Simulation summary

bare Rh(111), surface Rh atom (bonded to 9 Rh, and to Si of the adsorbate; level with the adsorbate-free surface's top heavy atom; one of 2 alike) beside the adsorbed product of the step SiH2Cl* → SiH2* + Cl* (earlier: SiH2Cl2 dissociates at its bond to Cl), coverage 1.01 per nm²; r2SCAN ΔSCF on r2SCAN+rVV10 geometries (remark: its lab check passed, but had no case like this; the product may have lower forms); BE(Rh 3d5/2) relative to the Fermi edge with single-line experimental calibration 306.90 eV; XPS chemical shift of Rh 3d5/2 from the substrate component -0.32 eV; initial-state contribution to the substrate-referenced rhodium 3d5/2 binding-energy shift -0.52 eV; core-hole screening contribution to the Rh 3d5/2 BE shift relative to the substrate signal 0.20 eV